Q: What does HSEsol give for a (001)-oriented intermetallic Nb5Ru6Pd surface in Immm (film thickness 12.7 Å)?
A: The work function is 4.71 eV.